Computed values

Compound	Case	Functional	Remark	Result
CN adsorbed on Ru(10-15)	1.35 nm² surface supercell	optB88-vdW//rev-vdW-DF2	lies above a mixture of thinner and denser layers in rev-vdW-DF2	average formation energy per adsorbate at a coverage of 10.3 nm⁻², relative to gas-phase CH4, NH3 and H2 2.03 eV
SiF adsorbed on Rh(211)	1.07 nm² surface supercell	r2SCAN+rVV10//rev-vdW-DF2	the surface itself rearranges; the slab's lower magnetic state isn't used	average formation energy per adsorbate at a coverage of 12.2 nm⁻², relative to gas-phase HF, SiH4 and H2 -3.13 eV
C adatom overlayer on Ni/Si-terminated NiSi(111)	1.16 nm² surface supercell	rev-vdW-DF2	not checked against measurements; the surface itself rearranges; at best metastable in rev-vdW-DF2; lies above a mixture of thinner and denser layers in rev-vdW-DF2	adlayer formation energy per adsorbate at 12.1/nm², with gaseous CH4 and H2 as reference states 2.38 eV
an adlayer of atomic C on Si-terminated CoSi2(111)	1.12 nm² cell	r2SCAN+rVV10//rev-vdW-DF2	not checked against measurements; the surface itself rearranges; lies above a mixture of thinner and denser layers in rev-vdW-DF2	adlayer formation energy per adsorbate at 3.6/nm², with gaseous CH4 and H2 as reference states 2.85 eV; adlayer formation energy per adsorbate at 5.4/nm², with gaseous CH4 and H2 as reference states 2.87 eV; adlayer formation energy per adsorbate at 8.1/nm², with gaseous CH4 and H2 as reference states 2.78 eV
N(CH3)2 adlayer on the Si/Ti-terminated C54-TiSi2(131) surface (a < b < c)	1.11 nm² surface supercell	optB88-vdW//rev-vdW-DF2	not checked against measurements; a forced packing, past saturation	average formation energy per adsorbate at a coverage of 6.3 nm⁻², relative to gas-phase CH4, NH3 and H2 1.55 eV
layer of Cl adatoms on the Si-terminated TiSi(210) surface (b < c < a setting)	0.97 nm² surface supercell	r2SCAN+rVV10//rev-vdW-DF2	not checked against measurements; at best metastable in rev-vdW-DF2	average formation energy per adsorbed species at 12.3 per square nanometre, relative to Cl2 in the gas phase -1.63 eV
CH3O adlayer on Si-terminated NbSi2(10-12)	1.53 nm² surface supercell	optB88-vdW//rev-vdW-DF2	not checked against measurements; the surface itself rearranges; may be far too high, as forms that rebuild the surface were set aside	average formation energy per adsorbate at a coverage of 12.4 nm⁻², relative to gas-phase CH4, H2O and H2 0.44 eV; average formation energy per adsorbate at a coverage of 13.0 nm⁻², relative to gas-phase CH4, H2O and H2 0.53 eV
SiH adsorbed on Mo(321)	1.11 nm² surface supercell	rev-vdW-DF2	at best metastable in rev-vdW-DF2	adlayer formation energy per adsorbate at 16.2/nm², with gaseous SiH4 and H2 as reference states -0.90 eV
Si-terminated hexagonal MoSi2(10-11) covered with atomic hydrogen	1.07 nm² surface supercell	RPBE//rev-vdW-DF2	not checked against measurements	average formation energy per adsorbed species at 16.9 per square nanometre, relative to H2 in the gas phase -0.10 eV; average formation energy per adsorbed species at 20.6 per square nanometre, relative to H2 in the gas phase 0.00 eV
overlayer of Br atoms on β-Mo2N(001) (mixed Mo/N termination)	1.08 nm² surface supercell	rev-vdW-DF2	not checked against measurements; lies above a mixture of thinner and denser layers in rev-vdW-DF2	average formation energy per adsorbed species at 10.2 per square nanometre, relative to Br2 in the gas phase -1.74 eV
an adlayer of atomic Al on Al-terminated RuAl(100)	1.07 nm² cell	RPBE//rev-vdW-DF2	not checked against measurements	E_form per adsorbate (mean, 0.9 nm⁻², μ_Al = bulk Al) 0.73 eV; E_form per adsorbate (mean, 13.0 nm⁻², μ_Al = bulk Al) 0.05 eV
SiCl adlayer on Si-terminated NiSi2(111)	1.15 nm² surface supercell	rev-vdW-DF2	not checked against measurements; lies above a mixture of thinner and denser layers in rev-vdW-DF2	average formation energy per adsorbate at a coverage of 1.7 nm⁻², relative to gas-phase SiH4, HCl and H2 -1.16 eV; average formation energy per adsorbate at a coverage of 6.1 nm⁻², relative to gas-phase SiH4, HCl and H2 -1.15 eV; average formation energy per adsorbate at a coverage of 9.5 nm⁻², relative to gas-phase SiH4, HCl and H2 -0.94 eV